First-principles data

We ran DFT (r2SCAN) on AgZn2F5 (Cmcm) and found that its net spin moment is 0.0 Bohr magnetons per atom.